DFT results

r2SCAN gives vacant O site near the boundary between non-crystalline HfO2 and non-crystalline SiO2 (model 2) (0.6 Å into the amorphous SiO2 from interface 1, total charge 0, reaction: the O vacancy + H2 → 2 H on its cations) (remark: one path at one site in one model; the bonds that change differ from those named; only H's modes are counted; not checked against measurements) a ZPE correction to E_a,fwd with ordinary hydrogen (protium) of 0.029 eV, a zero-point energy correction to the forward activation energy, with deuterium of 0.021 eV, a ZPE(transition state) − ZPE(final state) for hydrogen of -0.085 eV, a zero-point contribution to the barrier of the back reaction with deuterium of -0.060 eV, a reaction-energy shift from zero-point motion for ¹H of 0.115 eV and a difference in zero-point energy between products and reactants, with deuterium of 0.081 eV.